First-principles data

IrSbTe (P2_13) / DFT (r2SCAN) / mean atomic volume: 22.3 A^3/atom
MnNiZnCd5 (Amm2) / DFT (PBEsol) / mean atomic volume: 17.2 A^3/atom
Sc2AgAuAl2 (P3) / hybrid DFT (HSE06) / mean atomic volume: 18.5 A^3/atom
Pt5Ni (Pm) / DFT (r2SCAN) (remark: doubtful) / mean atomic volume: 15.0 A^3/atom